Relaxed structures from a DFT study of anatase TiO2 with 2 Y for Ti and 1 W for Ti in 16 formula units; lowest arrangement found, stress-free

They can include metastable forms, forms that only their symmetry keeps from distorting, and reference structures, such as a clean host or a free molecule. Many lattices were held, and may come from another functional. Learned potentials proposed many of the starting structures, and made any amorphous part.

A crystal, started in the anatase structure (32 O, 13 Ti, 1 W and 2 Y atoms), loosely relaxed in PBEsol with the lattice free:
48
Lattice="7.5467 0.0019 0.0412 0.0018 7.654 0.0037 0.0507 0.0042 10.0474" pbc="T T T"
Ti 3.835 0.017 0.097
Ti 3.834 3.786 0.099
O 0.166 1.893 0.431
O 3.71 1.893 0.455
O 3.962 5.718 0.465
O 7.492 5.719 0.49
O 0.042 3.842 2.061
O 3.83 3.816 2.06
O 0.041 7.596 2.061
O 3.832 7.623 2.06
O 5.701 1.894 2.432
W 0.168 5.718 2.388
O 1.952 5.72 2.368
Ti 3.919 5.719 2.371
Ti 3.736 1.892 2.466
Ti 7.422 1.894 2.49
O 1.94 1.892 2.852
O 5.759 5.72 2.86
O 0.31 5.717 4.334
O 4.056 1.887 4.428
O 3.56 5.721 4.415
O 7.314 1.893 4.457
Y 1.913 1.891 5.063
Y 5.692 5.72 5.104
Ti 5.69 1.893 5.351
Ti 1.999 5.721 5.374
O 5.637 0.067 5.813
O 5.628 3.717 5.803
O 1.775 3.907 5.795
O 1.771 7.53 5.793
O 5.844 1.897 7.332
O 2.179 5.722 7.305
O 2.071 1.892 7.392
O 5.818 5.719 7.415
Ti 2.031 3.749 7.716
Ti 5.755 3.767 7.731
Ti 2.036 7.636 7.723
Ti 5.76 7.557 7.733
O 0.125 3.811 8.129
O 0.129 7.63 8.131
O 3.899 0.008 8.151
O 3.9 3.781 8.152
O 5.773 0.063 9.747
O 5.773 3.716 9.747
O 2 3.911 9.718
O 2.002 7.525 9.721
Ti 0.107 0.048 10.028
Ti 0.11 3.758 10.029

A crystal, started in the anatase structure (32 O, 13 Ti, 1 W and 2 Y atoms), relaxed in PBEsol with the lattice free:
48
Lattice="7.6819 -0.0016 -0.0127 -0.0015 7.5431 0.0052 -0.0156 0.0069 10.0298" pbc="T T T"
Y 0.015 3.776 0.031
O 3.855 1.882 0.225
O 0.02 5.902 0.739
O 0.025 1.615 0.785
O 3.852 4 1.779
O 3.86 7.291 1.825
O 0.02 3.718 2.284
Y 3.859 1.881 2.409
Ti 3.859 5.634 2.625
Ti 0.019 5.553 2.739
O 0.019 7.53 2.747
W 0.019 1.772 2.774
O 5.879 1.958 3.133
O 1.934 5.615 3.058
O 5.785 5.611 3.052
O 1.844 1.959 3.151
O 3.862 5.699 4.564
O 0.018 1.95 4.723
O 0.019 5.578 4.669
O 3.868 1.838 4.761
Ti 1.96 5.667 5.042
Ti 5.783 5.663 5.036
Ti 2.039 1.906 5.176
Ti 5.73 1.901 5.173
O 1.988 3.791 5.449
O 5.717 3.79 5.442
O 1.903 7.537 5.467
O 5.822 7.535 5.464
O 1.966 5.683 7.037
O 5.718 5.68 7.033
O 1.863 1.874 7.068
O 5.831 1.875 7.065
Ti 1.797 3.805 7.469
Ti 5.655 3.803 7.468
Ti 1.941 7.528 7.497
Ti 5.729 7.528 7.496
O 3.844 3.708 7.744
O 3.846 0.057 7.828
O 0.001 3.841 7.758
O 0.004 7.468 7.94
O 5.79 0.026 9.448
O 1.996 3.736 9.353
O 5.68 3.733 9.363
O 1.903 0.026 9.454
Ti 3.838 3.697 9.788
Ti 0.006 7.499 9.845
O 3.842 5.654 9.88
Ti 3.843 7.397 9.851

A crystal, started in the anatase structure (32 O, 13 Ti, 1 W and 2 Y atoms), relaxed in r2SCAN+rVV10 with the lattice free:
48
Lattice="7.6893 -0.0018 -0.0136 -0.0017 7.5471 0.0043 -0.0167 0.0057 10.0278" pbc="T T T"
Y 0.013 3.772 0.034
O 3.859 1.883 0.214
O 0.019 5.908 0.744
O 0.024 1.606 0.795
O 3.855 4.007 1.778
O 3.863 7.29 1.82
O 0.02 3.717 2.292
Y 3.863 1.88 2.405
Ti 3.862 5.636 2.623
Ti 0.019 5.547 2.743
W 0.02 1.763 2.783
O 0.018 7.533 2.766
O 1.842 1.958 3.149
O 5.889 1.956 3.131
O 1.935 5.619 3.059
O 5.791 5.615 3.051
O 3.865 5.709 4.566
O 0.018 1.957 4.727
O 0.019 5.569 4.674
O 3.871 1.831 4.766
Ti 1.964 5.673 5.041
Ti 5.787 5.668 5.034
Ti 2.041 1.91 5.175
Ti 5.735 1.905 5.17
O 1.996 3.793 5.445
O 5.713 3.791 5.437
O 1.895 7.541 5.461
O 5.836 7.539 5.457
O 1.977 5.686 7.038
O 5.713 5.683 7.033
O 1.858 1.875 7.066
O 5.842 1.877 7.062
Ti 1.802 3.809 7.465
Ti 5.664 3.807 7.463
Ti 1.94 7.534 7.493
Ti 5.734 7.533 7.491
O 3.847 3.7 7.738
O 0 3.849 7.746
O 3.848 0.065 7.82
O 0.002 7.465 7.934
O 5.795 0.026 9.444
O 1.996 3.738 9.351
O 5.683 3.737 9.359
O 1.902 0.025 9.45
Ti 3.838 3.701 9.776
Ti 3.845 7.401 9.842
Ti 0.004 7.498 9.844
O 3.843 5.657 9.862

A crystal, started in the anatase structure (32 O, 13 Ti, 1 W and 2 Y atoms), relaxed in LDA with the lattice free:
48
Lattice="7.6128 -0.0011 -0.0118 -0.0011 7.4907 0.0052 -0.0144 0.0069 9.9382" pbc="T T T"
Y 0.013 3.751 0.026
O 3.82 1.858 0.217
O 0.019 5.855 0.73
O 0.023 1.609 0.768
O 3.817 3.956 1.767
O 3.826 7.254 1.813
O 0.02 3.691 2.263
Y 3.825 1.866 2.393
Ti 3.824 5.594 2.581
W 0.02 1.769 2.741
Ti 0.018 5.527 2.703
O 0.017 7.475 2.707
O 1.919 5.575 3.018
O 5.73 5.57 3.011
O 1.829 1.951 3.13
O 5.824 1.952 3.116
O 3.827 5.66 4.514
O 0.019 5.545 4.626
O 3.832 1.818 4.725
O 0.02 1.929 4.689
Ti 1.94 5.624 4.992
Ti 5.725 5.62 4.987
Ti 2.009 1.888 5.133
Ti 5.676 1.884 5.128
O 1.97 3.764 5.395
O 5.668 3.763 5.389
O 1.882 7.483 5.418
O 5.772 7.481 5.415
O 1.847 1.861 7.014
O 5.778 1.862 7.011
O 1.954 5.641 6.972
O 5.667 5.639 6.967
Ti 1.807 3.778 7.398
Ti 5.626 3.776 7.397
Ti 1.928 7.475 7.428
Ti 5.685 7.474 7.425
O 3.806 3.696 7.671
O -0.002 3.82 7.682
O 3.812 0.049 7.76
O 0.005 7.41 7.863
O 1.98 3.704 9.272
O 5.627 3.7 9.279
O 1.887 0.025 9.374
O 5.739 0.026 9.369
Ti 3.803 3.689 9.706
O 3.809 5.613 9.832
Ti 0.007 7.448 9.757
Ti 3.811 7.369 9.77
